Simulation summary

dissociative electron attachment to gas-phase ReO2(OH) yielding ReO(OH)⁻ + O by ωB97M-V//ωB97X-D3(BJ) (remark: not checked against measurements) => thermochemical threshold at 0 K 5.06 eV
wurtzite AlN doped with Zr (6.25% of cation sites), charge-compensated by cation vacancies (2.08% of cation sites), (0001) film at +2% biaxial strain, one quasi-random Al44Zr3N48 cell, single domain by DFT-LDA (remark: the same calculation in r2SCAN+rVV10 missed its lab check) => d33,f (clamped film, out-of-plane) 10.99 pm/V
amorphous InGaZnO4 (a-InGaZnO4), O atom (neighbours Ga at 1.98 Å (which has 5 O), In at 2.08 Å (4 O), In at 2.16 Å (6 O), In at 2.32 Å (7 O); 4.0 Å from the defect) at an O vacancy (charge +2; the missing O was bonded to 1 In, 2 Ga and 1 Zn; nearest metals Ga at 2.2 Å, Ga at 2.2 Å, In at 2.3 Å, Zn at 2.7 Å and In at 3.3 Å), 1 eV broadening, energy scale calibrated to ZnO's measured peak by r2SCAN with half a core hole (remark: not checked against measurements; a learned potential made the glass) => O K-edge absorption cross section at the 1st of 3 peaks 1.06 Mb, O K-edge absorption cross section at the 2nd of 3 peaks 0.80 Mb, absolute height of the 3rd of 3 oxygen K-edge absorption peaks 0.72 Mb
dissociation step *CHCOH → *COH + *CH on the (111) facet of Rh by RPBE//rev-vdW-DF2 (remark: not checked against measurements) => surface reaction energy ΔE, each adsorbate in its own cell -0.52 eV
an isolated pair of neutral Ga and Br atoms, lowest electronic state found, spin-unrestricted by scalar-relativistic r2SCAN => S² expectation value at an internuclear distance of 0.25 Å 0.00, S² expectation value at an internuclear distance of 0.3 Å 2.00, S² expectation value at an internuclear distance of 0.35 Å 2.01, S² expectation value at an internuclear distance of 0.4 Å 2.01, S² expectation value at an internuclear distance of 0.45 Å 2.00, S² expectation value at an internuclear distance of 0.5 Å 2.00
bare RuAl(110), Al atom (in AlCl2; bonded to 2 Cl, and to 2 Ru of the surface) of reacted AlCl3 (split into AlCl2 (on Ru) and Cl (on Al and Ru)), coverage 1.00 per nm² by PBEsol ΔSCF on r2SCAN+rVV10 geometries (remark: not checked against measurements; other products may be lower) => Al 2p3/2 chemical shift from aluminum bonded to 3 Cl in the free AlCl3 molecule, vacuum-referenced by adding the adsorbate-free surface's work function -4.32 eV
an isolated pair of neutral Si and Nb atoms, lowest electronic state found, head-on collision, by centre-of-mass energy by scalar-relativistic ωB97M-V (remark: not checked against measurements) => internuclear separation at closest approach for E = 1 eV 1.750 Å, internuclear separation at closest approach for E = 3 eV 1.666 Å, internuclear separation at closest approach for E = 10 eV 1.497 Å, internuclear separation at closest approach for E = 30 eV 1.277 Å, internuclear separation at closest approach for E = 100 eV 1.015 Å, internuclear separation at closest approach for E = 300 eV 0.757 Å
α-cristobalite SiO2(101) slab with single (Q3) silanols at a coverage of 4.9 nm⁻², Hf atom (in C12H15HfO; bonded to O and 10 C, and to O of the surface) of the adsorbed product of the step O-Hf(MeCp)2(OMe)* + H2O + H2O → O-Hf(MeCp)2(OH)* + MeOH + H2O (earlier: Hf(MeCp)2Me(OMe) binds at O-H and loses Me as CH4), coverage 0.61 per nm² by r2SCAN on r2SCAN+rVV10 geometries (remark: the product may have lower forms) => Bader atomic charge q(Hf) in the electronic ground state 2.33 e, Q_Bader of Hf (final state, incl. core-hole charge) 2.28 e, screening electrons gained by the adsorbate with the core hole (Bader count, which overstates charge transfer) 0.19
reaction SiCl2OCH(CH2N(CH3)2)(CH3)* → SiClOCH(CH2N(CH3)2)(CH3)* + Cl* on Ni/Si-terminated NiSi(010) (axes b < a < c) by rev-vdW-DF2 (remark: the surface itself rearranges) => length of the breaking Si-Cl bond in the transition state 2.50 Å, transition-state imaginary-mode wavenumber with immobile slab atoms, sign dropped 147 cm^-1, net adsorbate charge at the transition state from Bader analysis -0.71 e, ZPVE correction to the forward barrier height -0.02 eV
gas-phase dissociative ionization e⁻ + Hf(NMe2)4 → Hf(NMe2)3⁺ + NMe2 + 2 e⁻ by ωB97M-V//ωB97X-D3(BJ) (remark: not checked against measurements) => thermochemical threshold at 0 K 9.38 eV
F–Y pair (neutral atoms, isolated), lowest electronic state found, spin-unrestricted by scalar-relativistic PBE0 (remark: unlike r2SCAN's) => number of unpaired electrons (n_α − n_β) at r = 0.7 Å 2
RuO3/Ru(10-15) by RPBE//rev-vdW-DF2 (remark: the same calculation in rev-vdW-DF2 missed its lab check on binding energies) => harmonic Gibbs free energy of adsorption at 10 Pa and 200 °C -3.39 eV, harmonic Gibbs free energy of adsorption at 10 Pa and 300 °C -3.10 eV, harmonic Gibbs free energy of adsorption at 10 Pa and 400 °C -2.82 eV
the aqueous oxidation of the Si-Si bond of Si(SiH3)(SnH3)(OH)-SiH3 (a cluster model of SiGeSn) by peracetic acid, 3 further explicit waters, etchant at 1 mol/L, multistep oxidation by ωB97M-V/C-PCM//B3LYP-D4 (remark: this method missed its lab check; the change with temperature is unreliable) => log10 of the per-bond transition state theory rate in s⁻¹ at 80 °C in 1 M etchant -2.6
reaction Al(acac)(CH3)2* → Al(CH3)2* + acac* on Mo(321), acac: acetylacetonate by harmonic transition-state theory on rev-vdW-DF2 (remark: this method missed its lab check on barriers; the barrier may be far too high, as the path may not begin at the reactant's lowest pose) => log10 of the forward rate constant in s⁻¹ at 200 °C 4.2, log10 of the forward rate constant in s⁻¹ at 300 °C 5.8, log10 of the forward rate constant in s⁻¹ at 400 °C 7.0, common logarithm of the rate constant of the back reaction in s⁻¹ per site, at 300 °C and unit coverages 4.3, log₁₀ of the surface reaction probability per collision from the gas phase at 300 °C 0.0
amorphous mixed oxide of indium, gallium and zinc in the atomic proportions 1:2:1, In atom (bonded to 5 O; 3.95 Å from the defect) at interstitial H (charge -1; as a hydroxyl; nearest metals Ga at 2.5 Å, Ga at 2.6 Å, Zn at 2.6 Å, In at 2.8 Å and Ga at 2.8 Å) by HSE06 on r2SCAN geometries (remark: such values missed their lab check, which had only other elements; a learned potential made the glass; it may ionize in a larger cell; metals trap two of the electrons, and in HSE06 such forms are almost never as stable as charge +1) => ¹¹⁵In NQCC (C_Q) -331 MHz
AlN(0001) with its top Al layer fully capped by NH2 and NH3 in a 3:1 ratio, surface N atom (bonded to 3 H; 2.8 Å above the adsorbate-free surface's top heavy atom) beside reacted HF (split into F (on Al) and H (on N)), coverage 1.00 per nm² by PBEsol ΔSCF on r2SCAN+rVV10 geometries (remark: its lab check passed, but had no case like this; the slab has an unscreened polarization field; the slab's own field lowers the top's lines by roughly 0.55 eV against the substrate's; other products may be lower) => N 1s core-level binding energy (CLBE, from the surface's pre-adsorption vacuum level, aligned to one measured peak) 403.66 eV, N 1s binding energy shift relative to the substrate peak 2.82 eV
Ni cluster with 5 atoms on θ-TaN(0001), the next N sites being fully occupied by NH, lowest form found, unreacted with the surface by RPBE (remark: the same calculation in r2SCAN+rVV10 missed its lab check; a much lower form may have been missed; rests on an intact structure that is metastable against reacting with the surface; an idealized termination) => energy gain per atom on clustering of isolated adatoms (positive if clustering is favorable) 0.50 eV, energy to remove one atom from the cluster as an isolated adatom 0.51 eV, E/atom above the bulk metal 1.91 eV, E_b/n relative to isolated gas-phase atoms (positive = bound) 2.23 eV, energy cost of dividing into two surface-bound clusters with 3 and 2 atoms 1.33 eV
B-tantalum(V) oxide, calcium replacing tantalum (CaTa) by r2SCAN with HSE06 band edges (remark: a further charge may be stable) => upper limit of the stable charge-state range 0.00 e, lowest stable net charge -3 e
the reaction cyclo[C(CH2CH3)(SiI3)CHCHCHCH]* → (EtCp)* + SiI3* on Ru/Si-terminated CsCl-type RuSi(110) by optB88-vdW//rev-vdW-DF2 (remark: the same calculation in rev-vdW-DF2 missed its lab check; a lower path, on which other bonds change too, may exist; only an estimate, as no saddle converged) => energy barrier for the surface reaction from the adsorbed initial state 0.66 eV, E_a,app (from the gas-phase reactant) -0.81 eV
diamond-cubic germanium (Fd-3m), manganese at an interstitial site (Mn_i), net spin 5 μB at charge +2 and 4 μB at charge +1 by DD-r2SCAN (remark: such values missed their lab check) => full width at half maximum of the emission band at 0 K for hole capture at charge +1 0.08 eV
self-trapped holes (a peroxide at charge +2) in amorphous In-Ga-Zn oxide (In:Ga:Zn = 2:1:3), on atoms within a few Å of an O site at the top of the valence band, originally bonded to Zn at 2.00 Å, Zn at 2.00 Å, Zn at 2.05 Å, In at 2.14 Å, Fermi level at the conduction band minimum, against the perfect film by HISS (remark: a learned potential made the glass; not checked against measurements, and a related check on crystals missed; one site in one model) => formation energy of the defect in the +2 charge state 3.83 eV
gaseous Pt(CO)2(SMe2), name: dicarbonyl(dimethyl sulfide)platinum by B2GP-PLYP-D3(BJ)//ωB97X-D3(BJ) (remark: not checked against measurements) => ionization energy without geometry relaxation 8.26 eV, adiabatic ionization energy 7.51 eV, EA_v 0.29 eV, AEA 0.48 eV, vertical electron detachment energy of the anion 0.63 eV
gaseous trimethylaluminium (AlMe3), Al atom (bonded to 3 C), isolated molecule by RPBE ΔSCF on r2SCAN+rVV10 geometries (remark: its lab check passed, but lacked some of these elements) => Al 2p3/2 binding energy shift relative to Al bonded to 3 Cl in gas-phase AlCl3 -3.11 eV
gas-phase dissociative electron attachment e⁻ + GaBr3(SMe2) → GaBr3⁻ + Me2S by B2GP-PLYP-D3(BJ)//ωB97X-D3(BJ) (remark: not checked against measurements) => thermochemical threshold at 0 K -0.79 eV